HISS predicts that aluminum substituting for zinc (Al$_\text{Zn}$) in MgSc$_2$Zn (P4mm) (1 out of 8) has a DOS within ~0.4 eV of E$_F$ of 0.553 states/eV per atom.
hybrid DFT (HSE06) predicts that a neutral In vacancy in InAuCuBi (P3m1) (36-atom cell) has a DOS within ~0.4 eV of E$_F$ of 0.321 states/eV per atom.
DFT (PBEsol) predicts that a neutral iron vacancy defect (Vac$_\text{Fe}$) (site 1 of 3) in Fe$_5$Co$_6$Ga (Immm) (24-atom supercell) has a DOS within ~0.4 eV of E$_F$ of 0.650 states/eV per atom, a degree of spin polarisation around E$_F$ of -30.10 %, a total magnetization of the cell of 41.45 μ_B and a largest local spin magnetic moment μ$_{spin}$ of 2.732 μ_B.
DFT (r2SCAN) predicts that indium substituting for tin (In$_\text{Sn}$) in Ag$_2$HgSnSe$_2$Te$_2$ (Fmm2) (1 out of 4) has a DOS within ~0.4 eV of E$_F$ of 0.238 states/eV per atom.
vdW-DF2 gives a neutral Rh vacancy (4-fold site) in CaRh2Ge2 (P4/nmm) (30-atom cell) a DOS within ~0.4 eV of E$_F$ of 0.492 states/eV per atom.
hybrid DFT (HSE06) predicts that iron substituting for nickel (Fe$_\text{Ni}$) in VNiP (P$\bar{6}$2m) (1 out of 9) (remark: doubtful: the average over energy may be far from the value at the Fermi level itself, and can even change the other way) has a DOS within ~0.4 eV of E$_F$ of 0.459 states/eV per atom.
HISS gives arsenic substituting for bismuth (As$_\text{Bi}$) in Au$_3$Sn$_2$Bi$_2$ (C2/m) (dopant: As, 12.5%) a DOS within ~0.4 eV of E$_F$ of 0.318 states/eV per atom.
DFT (PBEsol) predicts that Nb substituting for Ti in TiIr3 (P63/mmc) (1 in 6) has a DOS within ~0.4 eV of E$_F$ of 0.789 states/eV per atom.
DFT (r2SCAN) predicts that a neutral yttrium vacancy defect (Vac$_\text{Y}$) (20-fold site) in YRh$_2$Pt (C2/m) (36-atom supercell) has a DOS within ~0.4 eV of E$_F$ of 0.733 states/eV per atom.
hybrid DFT (HSE06) predicts that boron substituting for carbon (B$_\text{C}$) in Ti$_2$W$_4$CN$_5$ (P3m1) (1 out of 4) has a DOS within ~0.4 eV of E$_F$ of 0.322 states/eV per atom.
r²SCAN+D3(BJ)-ATM gives pyrochlore Y$_2$Mo$_2$O$_7$ a DOS within ~0.4 eV of E$_F$ of 0.224 states/eV per atom, a degree of spin polarisation around E$_F$ of 99.98 % and a largest local spin magnetic moment μ$_{spin}$ of 1.323 μ_B.
DFT (PBEsol) predicts that triclinic IrTe$_2$ has a DOS within ~0.4 eV of E$_F$ of 0.405 states/eV per atom.
vdW-DF-cx predicts that germanium substituting for oxygen (Ge$_\text{O}$) (site 2 of 2) in paramelaconite (Cu$_4$O$_3$) (dopant: Ge, 16.7%) has a DOS within ~0.4 eV of E$_F$ of 0.382 states/eV per atom, a total magnetization of the cell of 0.002 μ_B and a largest local spin magnetic moment μ$_{spin}$ of 0.005 μ_B.
hybrid DFT (HSE06) predicts that neutral ruthenium on the aluminum site (Ru$_\text{Al}$) in Y$_3$RuAl$_3$Sn$_2$ (P31m) (27-atom supercell) has a DOS within ~0.4 eV of E$_F$ of 0.287 states/eV per atom.
DFT (LDA) predicts that α-MoB2 (P6/mmm) has a DOS within ~0.4 eV of E$_F$ of 0.487 states/eV per atom.
optB88-vdW predicts that zinc substituting for copper (Zn$_\text{Cu}$) (site 1 of 3) in MgCu$_9$Sn$_2$ (R$\bar{3}$m) (dopant: Zn, 11.1%) has a DOS within ~0.4 eV of E$_F$ of 0.305 states/eV per atom.
DFT (PBEsol) gives Ba$_2$Au$_3$InGa$_4$ (P$\bar{4}$m2) a DOS within ~0.4 eV of E$_F$ of 0.505 states/eV per atom.
HISS gives a neutral Ag vacancy (next to 5 Ag, 2 Sc and 3 Y) in YScAg4 (Cmmm) (36-atom cell) a DOS within ~0.4 eV of E$_F$ of 0.345 states/eV per atom.
optPBE-vdW predicts that a neutral phosphorus vacancy defect (Vac$_\text{P}$) (site 3 of 3) in Ga$_3$AlNP$_3$ (R3m) (32-atom supercell) has a DOS within ~0.4 eV of E$_F$ of 0.111 states/eV per atom.
BEEF-vdW gives A15 Cr$_3$Ir a DOS within ~0.4 eV of E$_F$ of 1.454 states/eV per atom.
rev-vdW-DF2 predicts that Y$_2$Pt$_2$Bi (P4/mbm) (remark: doubtful) has a DOS within ~0.4 eV of E$_F$ of 0.424 states/eV per atom.
DFT (PBEsol) gives Mo$_4$Cr$_3$ (Cmmm) a DOS within ~0.4 eV of E$_F$ of 0.975 states/eV per atom.
DFT (PBEsol) predicts that hafnium substituting for yttrium (Hf$_\text{Y}$) (next to 6 S) in Y$_6$Se$_2$S$_3$ (C2/m) (1 out of 18) has a DOS within ~0.4 eV of E$_F$ of 0.611 states/eV per atom.
HISS gives Ta$_3$Nb$_3$W$_2$C$_4$ (P3m1) a DOS within ~0.4 eV of E$_F$ of 0.270 states/eV per atom.
hybrid DFT (HSE06) predicts that neutral cobalt on the titanium site (Co$_\text{Ti}$) (11-fold site) in Ti$_6$CoS$_2$ (P31m) (27-atom supercell) has a DOS within ~0.4 eV of E$_F$ of 0.508 states/eV per atom.
TM predicts that Co$_2$NiCuAl$_4$ (Amm2) has a DOS within ~0.4 eV of E$_F$ of 0.490 states/eV per atom.
DFT (PBEsol) gives BaAg$_6$In$_6$ (C2/m) a DOS within ~0.4 eV of E$_F$ of 0.317 states/eV per atom.
BEEF-vdW gives Al substituting for Cr in L12 CrPt3 (Pm-3m) (1 in 8) a DOS within ~0.4 eV of E$_F$ of 1.113 states/eV per atom, a degree of spin polarisation around E$_F$ of 52.35 %, a total magnetization of the cell of 19 μ_B and a largest local spin magnetic moment μ$_{spin}$ of 2.845 μ_B.
DFT (PBEsol) predicts that titanium substituting for platinum (Ti$_\text{Pt}$) in L12 CoPt$_3$ (1 out of 24) has a DOS within ~0.4 eV of E$_F$ of 1.244 states/eV per atom, a degree of spin polarisation around E$_F$ of -46.79 % and a largest local spin magnetic moment μ$_{spin}$ of 1.849 μ_B.
DFT (r2SCAN) predicts that Lu$_6$AsS$_4$ (Cmcm) has a DOS within ~0.4 eV of E$_F$ of 0.473 states/eV per atom.
DFT (r2SCAN) gives a neutral barium vacancy defect (Vac$_\text{Ba}$) in BaPd$_2$Al$_5$ (Immm) (32-atom supercell) a DOS within ~0.4 eV of E$_F$ of 0.359 states/eV per atom.
DFT (r2SCAN) gives Fe substituting for Mg in Ba2MgRuO6 (Fm-3m) (1 in 4) (remark: not the ground state) a DOS within ~0.4 eV of E$_F$ of 0.316 states/eV per atom, a degree of spin polarisation around E$_F$ of 93.35 %, a total magnetization of the cell of 14 μ_B and a largest local spin magnetic moment μ$_{spin}$ of 3.992 μ_B.